Simulation summary

Crystal, Space group, Case, Theory, Remark, Result
amorphous oxide of Ga and Zn in the atomic ratio 5:1, -, "Ga atom (bonded to 4 O at 1.79 to 1.87 Å), non-defective cell, melt-quench realization 7", LAK on r2SCAN geometries, such values missed their lab check; a learned potential made the glass, ⁷¹Ga NMR quadrupolar coupling parameter C_Q -16.6 MHz
the reaction C2H4* → 2 CH2* on Al/Ru-terminated RuAl(110), -, -, harmonic transition-state theory on RPBE//rev-vdW-DF2, -, "decadic logarithm of the forward rate coefficient in s⁻¹ at 200 °C -0.6; decadic logarithm of the forward rate coefficient in s⁻¹ at 300 °C 1.7; decadic logarithm of the forward rate coefficient in s⁻¹ at 400 °C 3.4; log10 of the site-normalized backward rate constant in s⁻¹ at unit coverages, 300 °C 3.7; log10 of the probability of reaction per surface impingement from the gas at 300 °C -9.5"
Si₃₂C₁₆O₄₈H₃₂ supercell representing OSG (SiCOH) with one CH₂ bridge per three oxygen bridges, -, "reaction Si-C + HBr → Si-Br + H-C of one molecule with one Si-C bond, for one representative 1.84 Å Si–C bond, attacked Si coordinated by 3 O and 1 C, leaving C by 2 H and 2 Si, at 110°, 110° and 110° to the breaking bond", PBE0-D3(BJ) on r2SCAN+rVV10 geometries, the glass is a bond-switching model, calculated supercell bandgap at the Γ point prior to insertion of the molecule 7.01 eV; calculated Γ-point band gap of the supercell in the pre-reaction complex 7.08 eV; calculated supercell bandgap at the Γ point in the transition state 4.61 eV; calculated Eg(Γ) of the product cell 6.84 eV
"RuCp2 adsorbed on bare WC(0001), ending in W", -, "coverage 1.14 per nm², intact", vdW-DF2, "partly dissociated, with a bond stretched by over 18%", shortest Ru(adsorbate)-W(surface) bond length 2.62 angstrom
ligand redistribution Ti(CH₃)F₃(g) + Al(CH₃)₃(g) → Ti(CH₃)₂F₂(g) + Al(CH₃)₂F(g), -, -, collision-limit rate theory on CCSD(T)//ωB97X-D3(BJ), "not checked against measurements; no saddle was found, and the real rate may be far lower", upper bound on log10(k∞/cm³ molecule⁻¹ s⁻¹) at 100 °C -9.5; upper bound on log10(k∞/cm³ molecule⁻¹ s⁻¹) at 200 °C -9.5; upper bound on log10(k∞/cm³ molecule⁻¹ s⁻¹) at 300 °C -9.4; upper bound on log10(k∞/cm³ molecule⁻¹ s⁻¹) at 400 °C -9.4
Zn4SeS3, P-43m, "interstitial Si, an ordered alloy", HSE06 hybrid DFT, -, "d_min(Si–S), q = +2 2.25 angstrom; d_min(Si–S), q = 0 2.06 angstrom; d_min(Si–S), q = -1 2.14 angstrom"
the gas-phase ion-pair formation e⁻ + SiF3(iPr-amd) → SiF3⁻ + iPr-amd⁺ (rearranged) + e⁻, -, "iPr-amd: N,N'-diisopropylacetamidinato", PBE0-D3(BJ)//ωB97X-D3(BJ), not checked against measurements, 0 K thermochemical limit for the reaction 7.93 eV
"amorphous Si2N2O with 1.7 NH2, 3.4 OH and 3.4 NH per nm²", -, "etch step (*NH)2(*O)SiF + HF(g) → (*NH)(*O)SiF2 + *NH2 (HF breaking the Si-N back bond, with a neighbouring group of the surface as the proton's relay), at a site where one Si atom starts bonded to F at 1.59, O at 1.64, N at 1.69, N at 1.71 Å, 1.18 nm² cell", RPBE//r2SCAN+rVV10, "not checked against measurements; one patch of a glass that a learned potential made; one site of one small amorphous model; the surface is metastable, as it has a lower form", energy of adsorption before the reaction step (negative if bound) -0.55 eV
reaction Cu(P(CH3)3)(Cp)* → Cu(P(CH3)3)* + (Cp)* on Cu(111), -, -, RPBE//rev-vdW-DF2, "no saddle, as the path falls straight to the products", "barrier along the proposed path, relative to the gas-phase reactant 0.19 eV"
an extra Ar atom in amorphous Ti37Al27C36, -, "in one cell, at the most stable site, with nearby atoms Al 2.62, Ti 2.66, Ti 2.72, Ti 2.80, C 2.81, C 2.97, C 2.97 Å away", r2SCAN meta-GGA, "a most stable site has a host atom moved to another place, and a lower one may have been missed; a learned potential made the glass", net Bader charge of the argon atom -0.19 e; approximate V̄_Ar per atom 18.2 Å^3; maximum host-atom displacement d_max (found for titanium) 4.55 angstrom
the transition state of the gas-phase ligand exchange MoH2(EtCp)2 + AlH3 → MoH3(EtCp) + AlH2(EtCp), -, triplet path, ωB97X-D3(BJ), -, length of the forming Al–C bond 3.02 angstrom; MBO(Al···C) for the bond being formed 0.18
Si–Si bond rupture in aqueous medium with NH₂O⁻ as the etching species (silicon represented by the cluster SiF₃–SiH₃), -, "1 M etchant, 3 more waters treated explicitly, associative channel", ωB97M-V/C-PCM//B3LYP-D4, this method missed its lab check; the change with temperature is unreliable, log10 of the pseudo-first-order Eyring rate constant per bond in s⁻¹ at 80 °C and 1 mol/L etchant 5.4
insertion reaction TaCl₅ + GeH₂ → Ta(GeH₂Cl)Cl₄ in the gas phase, -, -, PBE0-D3(BJ)//ωB97X-D3(BJ), the same calculation in ωB97M-V missed its lab check on transition metals' reaction enthalpies; the bond is only partly broken in the product, ΔHr(T = 298 K) -155.3 kJ/mol
RhCl(CO) adsorbed on Rh(100), -, -, rev-vdW-DF2, this method missed its lab check, "formation energy relative to Rh(s), CH₄(g), H₂O(g), HCl(g) and H₂(g) 0.04 eV"
"hydroxylated rutile SnO₂(110), 4.7 OH_t and 4.7 OH_b per nm²", -, "surface Sn atom (bonded to 5 O, and to O of the adsorbate; 1.9 Å below the adsorbate-free surface's top heavy atom) beside the adsorbed product of the step OH* + H2O2 → OOH* + H2O, adsorption density 0.78 nm⁻²", PBEsol ΔSCF on r2SCAN+rVV10 geometries, "its lab check passed, but had no case like this; the product may have lower forms", binding energy offset of the tin 3d5/2 photoemission peak from the substrate's own peak -0.02 eV
the gas-phase protolysis Rh(EtCp)(CO)2 + N2H4 → Rh(NH2NH)(CO)2 + EtCpH, -, EtCpH: 1-ethylcyclopentadiene, ωB97M-V//ωB97X-D3(BJ), -, Eckart κ(T) for the highest transition state at T = 100 °C 1.1; Eckart κ(T) for the highest transition state at T = 200 °C 1.1; Eckart κ(T) for the highest transition state at T = 300 °C 1.1; Eckart κ(T) for the highest transition state at T = 400 °C 1
the aqueous cleavage of the Si-O bond of Si(OH)3-OAs(OH)2 (a cluster model of arsenic-doped oxide) by HF2⁻ with NH4⁺, -, "3 further explicit waters, etchant at 1 mol/L, its parts already together, associative path", ωB97M-V/SMD//B3LYP-D4, this method missed its lab check, gas-phase electronic energy component of the Gibbs free energy of activation at 25 °C -89.8 kJ/mol; continuum solvation contribution to the Gibbs energy of activation at 25 °C 56.8 kJ/mol; ZPE contribution to ΔG‡ at 25 °C 16.7 kJ/mol; ΔH_therm contribution to ΔG‡(25 °C) -6.1 kJ/mol; entropic contribution (−TΔS‡) to the Gibbs free energy of activation at 25 °C 67.8 kJ/mol
single Al atom adsorbed on Mo(110) at a biaxial strain of −1.5%, -, -, r2SCAN+rVV10, not checked against measurements, minimum activation energy for surface diffusion by hopping 0.496 eV
NiCl₂(10-14) carrying one additional NiCl₂ formula unit, -, "reaction NiH* + Cl* + H2(g) → NiH2* + HCl(g) at the added Ni atom (originally bonded to 4 Cl), 1.44 nm² slab cell", rev-vdW-DF2//r2SCAN+rVV10, not checked against measurements; a state may be metastable; another spin state is close in energy; its electronic state is in doubt, reaction energy of the ligand's uptake 1.52 eV
Ba-substituted polar orthorhombic Hf₀.₅Zr₀.₅O₂ with Ba on 3.12% of cation sites and 1.56% of the O sites vacant to compensate it, -, "0% biaxially strained (111) film, disorder represented by a single Zr₁₆Hf₁₅BaO₆₃ SQS, concerted polarization flip along the tetragonal pathway", r2SCAN meta-GGA, the same calculation in r2SCAN+rVV10 missed its lab check; real films switch at far lower fields, "intrinsic switching field from the maximum slope of the energy path, forward 11.8 MV/cm; homogeneous-switching coercive field from the path's steepest slope, backward 5.5 MV/cm"
single Mn atom on unsupported monolayer hexagonal BN with one B vacancy at 4% equibiaxial tensile strain, -, -, HSE06+rVV10 on r2SCAN+rVV10 geometries, not checked against measurements; leaving the opening costs more, "ΔE‡ for passage through the sheet, relative to the landing site 0.12 eV"
neighbouring Mn_W + O_Se defect pair in a free-standing 2H-WSe₂ monolayer, -, -, dielectric-dependent range-separated hybrid r2SCAN, such values missed their lab check, transition level ε(-/2-) measured from the VBM 2.60 eV; transition level ε(-/2-) measured down from the CBM -0.03 eV; (-1/-2) transition level referenced to vacuum -3.16 eV
amorphous Si₃N₄ terminated with 4.3 F atoms and 4.3 NH groups per nm², -, "etch step (*N)3SiF + HF(g) + HF(g) → (*N)2SiF2 + *NH + HF(g) (HF breaking the Si-N back bond, with a second HF as the proton's relay), attack on the 1.80 Å bond of the Si with pre-reaction bonds to F (1.58 Å) and N (1.73, 1.77, 1.80 Å), in a cell of 1.16 nm²", HSE06-D3(BJ)//r2SCAN+rVV10, "r2SCAN+rVV10 missed its lab check on barriers; a lower path may exist; its edge-sharing tetrahedra may be unusually reactive; one patch of a glass that a learned potential made; one site of one small amorphous model; the surface is metastable, as it has a lower form", reaction barrier measured from the adsorbed initial state 1.54 eV; ETS (relative to separated reactants) 0.47 eV; reverse activation energy relative to the adsorbed products 3.01 eV
the aqueous oxidation of the Si-H bond of Si(SiH3)F2-H (a cluster model of silicon) by H2O2 with NH3, -, "3 further explicit waters, etchant at 1 mol/L, its parts already together, multistep oxidation", ωB97M-V/SMD//B3LYP-D4, "this method missed its lab check; probably too high, as this functional overestimates saddles with a long O-O bond", "ΔG‡ at 25 °C (maximum rise in G from the reactants or any prior on- or off-path minimum) 77.5 kJ/mol; log10 k (Eyring, per bond, k in s⁻¹, 25 °C, 1 M preassociated etchant) -0.8"
"dangling bond on an As atom back-bonded to one As, one Ga and one In, near the interface between Al₂O₃ and In₀.₅Ga₀.₅As(001) terminated by As", -, "1.4 Å into the In0.5Ga0.5As from interface 2, the lower As-terminated (001) face of In0.5Ga0.5As against Al2O3, total charge 0, reaction: As-H + H2O → As-OH + H2", RPBE, "one path at one site in one model; an end point may not be fully relaxed; may include a change elsewhere in the stack; more than one step, with one saddle converged; not checked against measurements", reverse energy barrier 0.48 eV
cubic CaF₂, -, "F self-interstitial (Fᵢ), M_tot = 1 μ_B at q = 0, M_tot = 0 μ_B at q = -1", HSE06 + one-dimensional multiphonon theory, "from an extrapolated curve; near or past the s-wave limit, so it only shows fast capture; such values missed their lab check badly, and real capture can be far faster", "hole-capture cross section of the -1 charge state at 300 K, direct multiphonon process 1.9e-13 cm²; hole-capture cross section of the -1 charge state at 150 K, direct multiphonon process 4.5e-13 cm²; hole-capture cross section of the -1 charge state at 450 K, direct multiphonon process 1.1e-13 cm²; Cp (300 K, direct multiphonon capture, defect charge q = -1 before capture) 1.2e-06 cm³/s; thermal activation energy of σp near 300 K, hole capture by the defect in charge state -1 -0.03 eV"
amorphous oxide of In and Zn in the atomic ratio 5:1, -, "In atom (bonded to 5 O; 3.80 Å from the defect) at interstitial H (charge -1; as H on metal; nearest metals In at 1.9 Å, In at 2.0 Å, In at 2.9 Å, Zn at 3.1 Å and Zn at 3.4 Å)", r2SCAN meta-GGA, "such values missed their lab check, which had only other elements; a learned potential made the glass; usually not the lowest form at this charge", C_Q(¹¹⁵In) 201 MHz; quadrupolar asymmetry parameter ηQ 0.43
ligand-exchange equilibrium [Cd(C₂H₇NO)(H₂O)₄]²⁺ + C₂H₇NO ⇌ [Cd(C₂H₇NO)₂(H₂O)₂]²⁺ + 2 H₂O in water, -, "ligand, in any protonation state: ethanolamine", ωB97M-V/SMD//B3LYP-D4 with 12 explicit outer waters, this method missed its lab check; the method's mean absolute error on like measurements is 2.5 log units, "log₁₀ K_bind (25 °C) 3.1; standard free energy of reaction (ΔG°_r, 25 °C) -17.8 kJ/mol"
RhAl, "Pm-3m, No. 221", Ru at the Al position (RuAl), r2SCAN meta-GGA, not checked against measurements, dissolution energy of Ru with elemental bulk Ru and Al as reference states 3.68 eV
alpha-Al₂O₃, "R-3c, No. 167", "vanadium interstitial, lowest-energy structure on the migration pathway", r2SCAN meta-GGA, the supercell may bias an open shell's anisotropy; not checked against measurements, "minimum eigenvalue of the elastic dipole tensor P(q = +2), electron chemical potential at the VBM (positive for a defect that expands the host) 12.2 eV; intermediate principal double-force moment of the defect (elastic dipole, positive = expansive), charge +2, Fermi level at the top of the valence band 12.2 eV; maximum principal elastic dipole, charge +2, EF − E_VBM = 0 (positive for expansion) 42.3 eV"
rhombohedral LaAlO3, R-3c, "Sr on La's site next to a vacancy of O, charge +1", r2SCAN meta-GGA, such values missed their lab check, "initial-state O 1s core-level binding energy shift relative to the pristine crystal, averaged over 2 atoms at 3.5 Å from the defect center (higher value of 2 inequivalent site types at that distance) 0.35 eV; initial-state chemical shift of the O 1s binding energy with respect to the defect-free host, averaged over 2 atoms located 4.2 Å from the center of the defect 0.41 eV"
the gas-phase dissociative ionization e⁻ + Co(CO)2(NO)(NMe3) → Co(CO)2(NMe3) + NO⁺ + 2 e⁻, -, -, ωB97M-V//ωB97X-D3(BJ), not checked against measurements; far from the other functionals; spin-contaminated, 0 K thermochemical limit for the reaction 11.18 eV